Calculated properties

r2SCAN on HSE06 geometries gives the complex formed by Ge replacing Al and Ca replacing Al (Ge_Al–Ca_Al) in wurtzite AlN in P63mc (charge -1, spin 1/2, about C1 symmetry, nucleus: N with 3 Al at 1.88 to 1.90 Å and 1 Ge at 2.00 Å, 2.0 Å from the atom with the most spin) (remark: this charge is never the stable one; in a test radical the isotropic part was over 25% off the all-electron value) a ¹⁴N Fermi contact hyperfine constant of 76.5 MHz and a ¹⁴N dipolar HFCC A_dip (A∥ = A_iso + 2A_dip) of 6.36 MHz.
optB88-vdW//rev-vdW-DF2 gives the H-transfer step from adsorbed NH3 to the Rh(100) surface, NH3* → NH2* + H* (remark: not checked against measurements) a reaction energy relative to isolated adsorbed species, without coadsorbate interactions of -0.14 eV.
optB88-vdW//rev-vdW-DF2 gives AlH3Cl* → AlH3* + Cl* on the Al-terminated NiAl(100) surface (remark: this method puts whole depositions too far uphill) a reaction energy relative to isolated adsorbed species, without coadsorbate interactions of -0.14 eV.
CCSD(T) with measured sublimation enthalpies gives the reaction MoH2Cp2(g) + 1/3 NH3(g) → Mo(s) + 1/4 CH2CHCCH(g) + 3 CH3CCH(g) + 1/6 N2(g) a reaction enthalpy at 298 K of 3.86 eV.
r2SCAN ΔSCF on r2SCAN+rVV10 geometries predicts that a surface O atom (bonded to H and La, and to Al of the adsorbate; 1.1 Å above the adsorbate-free surface's top heavy atom) beside the adsorbed product of the step O-H* + O-AlMe(OiPr)* → (O)2Al(OiPr)* + CH4 (earlier: AlMe2(OiPr) monomer binds at O-H and loses Me as CH4) on hydroxylated h-La2O3(0001) with 10.0 OH nm⁻² (areal coverage of 0.83 per square nanometer) (remark: its lab check passed, but had no case like this; one of several forms of this termination; the surface is metastable, as it has a lower form; the substrate's O line converged slowly; the product may have lower forms) has a ΔBE_initial(O 1s) vs. substrate peak of 1.52 eV.
HISS gives a Ga vacancy with added 3 H near the interface of amorphous Al2O3 on β-Ga2O3(-201) (interface 1, 2.3 Å deep in β-Ga2O3) (remark: one site in one model; not checked against measurements) a binding energy (positive if bound) relative to 3 free H atoms (Fermi level at mid-gap of β-Ga2O3) of 15.43 eV and a binding energy (positive if bound) relative to 3 free H atoms (Fermi level at the CBM of β-Ga2O3) of 7.70 eV.
rev-vdW-DF2 gives the reaction 13 AlH(CH3)2(g) + [NiCl2]2(g) → Ni2Al3(s) + 6 Al(CH3)3(g) + 4 Al(CH3)2Cl(g) + 13/2 H2(g) (remark: this method missed its lab check, putting depositions too far uphill) a reaction energy (electronic) of -15.55 eV, a thermodynamic driving force as ΔG of reaction at 200 °C, each gas at 1 bar of -15.17 eV, a thermodynamic driving force as ΔG of reaction at 300 °C, each gas at 1 bar of -15.16 eV and a thermodynamic driving force as ΔG of reaction at 400 °C, each gas at 1 bar of -15.15 eV.
r2SCAN on r2SCAN+rVV10 geometries predicts that a substrate-free ZrO2 film with a thickness of 8 cation layers, cut parallel to the (101) plane of the polar Pca21 crystal (polar axis [001], 1 added O (peroxo) per side per 37 Å² cell) (remark: not checked against measurements; includes the effect of the field from its faces' net charge; the bare film is only metastable; it may have no barrier to the lower form; only metastable) has an energy of the peroxide-bearing film minus that of the bare film and the O2 consumed, per added O of -0.020 eV.
rev-vdW-DF2 gives the band of the Mo-O stretch of O bonded to Mo (one mode per cell) at the reacting site before the step O-MoOCl3* + H → O-MoOCl2* + HCl (earlier: MoOCl4 binds at O-H and loses Cl as HCl) on (101) surface of α-cristobalite SiO2 with 4.9 Q³ silanols/nm² (slab model with a cell area of 1.6 nm²) (remark: not checked against measurements) an infrared intensity I⊥ (per cell, field perpendicular to the surface plane) of 10 km/mol.
r2SCAN gives an O atom (bonded to 2 In and 2 Zn; 2.83 Å from the defect) at an O vacancy holding one H (charge +1; as H on metal; the missing O was bonded to 2 In and 1 Zn; nearest metals Zn at 1.8 Å, In at 2.0 Å, In at 2.3 Å, In at 3.2 Å and Zn at 3.5 Å) in a-InZnO (In:Zn = 1:2) (remark: not checked against measurements; a learned potential made the glass; without the cell's charged background, about 0.2 eV higher per unit of positive charge; with the core hole its sign may differ) an initial-state chemical shift of the O 1s binding energy from its mean in the defect-free film of 0.46 eV and a change in the atom's initial-state O 1s binding energy on introducing the defect of 0.28 eV.
ωB97M-V/C-PCM//B3LYP-D4 predicts that the aqueous cleavage of the Si-C bond of SiF3-CH2OH (a cluster model of a low-k film, as made or after a plasma) by water (3 further explicit waters, in pure water, an alternative to the lowest path found, associative path) (remark: this method missed its lab check) has a Gibbs free energy barrier at 25 °C (largest rise from the reactants or any preceding minimum) of 144.6 kJ mol⁻¹.
r2SCAN gives polar orthorhombic ZrO2 (space group Pca2_1) with 3.12% of the cations replaced by Ca and 3.12% by W (zero external stress, single Zr30CaWO64 SQS cell, lowest-lying free (unconstrained) switching path found, 32-f.u. cell) (remark: not checked against measurements) an energy barrier for polarization reversal of 16.6 meV per formula unit.
LAK on r2SCAN geometries predicts that an H atom (neighbours Zn at 1.71 Å (which has 3 O), In at 1.98 Å (4 O); nearest O at 2.72 and 2.80 Å) at an O vacancy holding one H (charge 0; as H on metal; the missing O was bonded to 1 In, 1 Ga and 1 Zn; nearest metals Zn at 1.7 Å, Ga at 2.0 Å, In at 2.6 Å, Ga at 3.1 Å and Ga at 3.3 Å) in amorphous In-Ga-Zn oxide (In:Ga:Zn = 1:2:1) (remark: not checked against measurements; a learned potential made the glass; it may ionize in a larger cell; this form is never the stable one in HSE06) has an isotropic hyperfine constant A_iso of ¹H of 90 MHz, a ¹H hyperfine coupling tensor principal component (smallest in magnitude) of 82.0 MHz, a principal value of A(¹H) with the second-largest magnitude of 82.0 MHz and a principal ¹H hyperfine coupling constant of greatest magnitude of 105 MHz.
r2SCAN+rVV10 predicts that tetrakis(dimethylamino)tin on bare titanium (0001) (coverage 0.84 per nm², reacted: split into SnC2H6N (on Ti), C2H5N (on Ti), 3 × H (on Ti), C2H6N (on Ti) and C2H4N (on Ti), 3 Sn-N and 3 C-H bonds opened) (remark: may include a change of the slab's magnetic state; the slab's magnetism is unchecked; the slab's magnetism is probably much exaggerated) has a shortest interfacial Sn-Ti bond, adsorbate Sn to substrate Ti of 2.49 angstrom, a shortest interfacial C-Ti bond, adsorbate C to substrate Ti of 2.13 angstrom, a shortest interfacial N-Ti bond, adsorbate N to substrate Ti of 2.05 angstrom and a shortest interfacial H-Ti bond, adsorbate H to substrate Ti of 1.84 angstrom.
r2SCAN predicts that interstitial Cl (Cl_i) in 4H-SiC (4H host, defect charge +1) has a minimum principal value of the onsite force-constant tensor Φii of the chlorine atom of 5.7 eV/Å², a Cl self-force constant in the principal direction of intermediate stiffness of 18.6 eV/Å² and an on-site force constant of Cl along the stiffest direction of 50.7 eV/Å².
r2SCAN+rVV10 predicts that a freestanding Hf0.5Zr0.5O2 membrane with (011) faces and 8 cation layers, derived from the centrosymmetric Pbcn polymorph (indices based on a 4.9 × 5.7 × 5.2 Å unit cell, layered Hf/Zr ordering, 3 adsorbed H2O per face, 38 Å² surface cell) (remark: the same calculation in HSE06 missed its lab check; sensitive to the arrangement of H; the k-mesh can miss a band edge) has a bulk-referenced IP of the surface with the higher vacuum energy of 6.74 eV and a bulk-referenced ionization potential on the side with the lower vacuum level of 6.50 eV.